DFT (r2SCAN) gives the dilute limit of Ge doping in tetragonal moly disilicide (remark: it replaces Si) an E_sol at the solubility limit of 0.23 eV and a relaxation volume ΔV_rel of 2.5 Å³ per solute atom.
DFT (r2SCAN) predicts that a dilute Mg solute in A15 V3Si (Pm-3n) (remark: it replaces V) has an E_sol at the solubility limit of 1.42 eV and a relaxation volume ΔV_rel of 4.6 Å³ per solute atom.
DFT (r2SCAN) predicts that a dilute Zn solute in BaMo6S8 (R-3) (remark: it replaces Ba) has an E_sol at the solubility limit of 1.25 eV and a relaxation volume ΔV_rel of -6.1 Å³ per solute atom.
DFT (r2SCAN) predicts that the dilute limit of Al doping in silver subfluoride (Ag2F) (P-3m1, trigonal) (remark: it replaces Ag) has an E_sol at the solubility limit of 5.02 eV and a relaxation volume ΔV_rel of 8.4 Å³ per solute atom.
DFT (r2SCAN) gives the dilute limit of P doping in B20 manganese monogermanide (remark: it replaces Ge) an E_sol at the solubility limit of 0.61 eV and a relaxation volume ΔV_rel of -4.4 Å³ per solute atom.
DFT (r2SCAN) predicts that a dilute Ga solute in ScGe2 (Cmcm) (remark: it replaces Ge) has an E_sol at the solubility limit of 0.11 eV and a relaxation volume ΔV_rel of -0.2 Å³ per solute atom.
DFT (r2SCAN) predicts that the dilute limit of Sr doping in BiO2Y2 (I4/mmm, tetragonal) (remark: it replaces Y) has an E_sol at the solubility limit of 0.81 eV and a relaxation volume ΔV_rel of 11.8 Å³ per solute atom.
DFT (r2SCAN) predicts that the dilute limit of Ba doping in C2SiV5 (I4/mcm, tetragonal) (remark: it replaces V) has an E_sol at the solubility limit of 8.70 eV and a relaxation volume ΔV_rel of 15.3 Å³ per solute atom.